First-principles data

According to r2SCAN+rVV10, the etch step (*O)2SiF2 + H2S(g) → (*O)SiF2(SH) + *OH (H2S breaking the Si-O back bond; once the site has reacted with 1 HF) on amorphous SiO2 with 4.1 OH per nm² (at the Si that starts bonded to F at 1.57, F at 1.58, O at 1.60 and O at 1.61 Å, whose 1.61 Å bond breaks, 1.45 nm² cell) (remark: one patch of a glass that a learned potential made; one site of one small amorphous model; the surface is metastable, as it has a lower form) has a length of the newly formed Si–S bond in the product of 2.11 Å and a length of the newly formed O–H bond in the product of 0.97 Å.

At the r2SCAN+rVV10 level, the reaction OH* + BuSH → SBu* + H2O (BuSH = butanethiol) on NH2/OH/NH-terminated amorphous Si2N2O (1.7, 3.4 and 3.4 groups/nm², respectively) (in-plane cell area 1.18 nm²) (remark: its edge-sharing tetrahedra may be unusually reactive; one patch of a glass that a learned potential made; the slab has a lower form) shows a length of the new Si-S bond in the product of 2.16 Å.

According to r2SCAN+rVV10, the reaction NH2* + ethanedithiol → C2H5S2* + NH3 (ethanedithiol = 1,2-ethanedithiol) on amorphous Si3N4 with 4.3 NH2 and 4.3 NH per nm² (1.16 nm² cell) (remark: its edge-sharing tetrahedra may be unusually reactive; one patch of a glass that a learned potential made; the slab has a lower form) has a length of the new Si-S bond in the product of 2.17 Å.